{"formula": "CdGaAsS", "sg": "R3m, No. 160", "xc": "r2SCAN", "band-gap shift per unit pressure [meV/GPa]": 86.2, "computed derivative of the band gap with respect to ln V [eV]": -5.66, "computed derivative of the smallest direct gap with respect to ln V [eV]": -5.66, "bulk modulus −V(∂P/∂V) [GPa]": 65.7}
{"formula": "Y6Ru5Cu", "sg": "Immm", "xc": "r2SCAN", "real part ε1 of the complex permittivity for 633 nm light": -4.2, "ε2 at 633 nm": 13}
{"formula": "Ba3Rh4Ge4", "sg": "I-43m", "xc": "r2SCAN", "average volume per atom [Å³ per atom]": 22}
{"formula": "Sr2Zn5Sn3", "sg": "P4mm", "xc": "r2SCAN", "ε″ (interband, 3 eV)": 17, "ε″ (interband, 5 eV)": 5.4}